crystal & space group & case & functional & result \\
\hline
Ca1 Cu1 S2 & P4/mmm & - & r²SCAN & formation energy per atom -1.19 eV/atom \\
Bi1 In1 Pd4 & P-6m2 & at 8 GPa & WC & electronic density of states near the Fermi level (within about 0.2 eV) 0.475 states/eV per atom \\